| crystal | space group | case | functional | remark | result |
|---|---|---|---|---|---|
| TiN | Fm-3m | vacancies created by randomly removing Ti atoms, 24% of Ti sites, equivalent to 12.0 per 100 total lattice sites | PBEsol | - | Fermi-level DOS per atom 0.11 states/(eV atom) |
| TiSi2 | Cmcm | free-standing wire, 0.55 nm across and running along [100],, 6-atom Ti2Si4 repeat unit | PBEsol on rescaled r2SCAN geometries | - | Fermi-level DOS per atom 0.657 states/(eV atom) |
| Ir | Fm-3m | free-standing wire, 0.84 nm across and running along [100],, 15 atoms/cell | r2SCAN | the relaxation wasn't fully converged; magnetic here, unlike the bulk, perhaps spuriously; functionals differ widely on its moments; a lower magnetic state may have been missed | Fermi-level DOS per atom 1.16 states/(eV atom) |
| TaP | I4_1md | free-standing (112) slab, 1.09 nm thick,, asymmetric slab of 10 atomic layers, Ta-terminated top surface | PBEsol on rescaled r2SCAN geometries | functionals differ widely on its moments | Fermi-level DOS per atom 0.507 states/(eV atom) |
| Rh | Fm-3m | free-standing (110) slab, 1.75 nm thick,, 13 ML thick | r2SCAN | magnetic here, unlike the bulk, perhaps spuriously; functionals differ widely on its moments | Fermi-level DOS per atom 1.22 states/(eV atom) |
| MoSi2 | I4/mmm | free-standing (101) slab, 0.59 nm thick,, 6-atomic-layer slab, Si-terminated on both sides, unrelaxed spacing of 0.99 Å to the subsurface Mo layer | PBEsol + non-self-consistent spin-orbit coupling on rescaled r2SCAN geometries | - | Fermi-level DOS per atom 0.483 states/(eV atom) |
| Cu | Fm-3m | free-standing 1.79 nm thick (100) film, 10 atomic layers | RPBE on rescaled r2SCAN geometries | - | Fermi-level DOS per atom 0.316 states/(eV atom) |
| Au | Fm-3m | free-standing (100) slab, 0.41 nm thick,, 2 ML thick | r2SCAN | - | Fermi-level DOS per atom 0.319 states/(eV atom) |
| Mo | Im-3m | free-standing wire, 1.69 nm across and running along [100],, 45 atoms/cell | RPBE on rescaled r2SCAN geometries | - | Fermi-level DOS per atom 0.998 states/(eV atom) |
| RhAl | Pm-3m | free-standing 0.82 nm diameter [100] nanowire, 12 atoms per repeat, as Al6Rh6 | RPBE on rescaled r2SCAN geometries | - | Fermi-level DOS per atom 0.457 states/(eV atom) |
| RuAl | Pm-3m | free-standing wire, 0.44 nm across and running along [111],, 6-atom Al3Ru3 repeat unit | r2SCAN | magnetic here, unlike the bulk, perhaps spuriously | Fermi-level DOS per atom 0.831 states/(eV atom) |
| CuAl2 | I4/mcm | chemical (antisite) disorder, LRO parameter 0.89, ordered = 1, random = 0 | r2SCAN on PBEsol geometries | - | Fermi-level DOS per atom 0.31 states/(eV atom); energy per atom relative to the perfect crystal 0.032 eV/atom |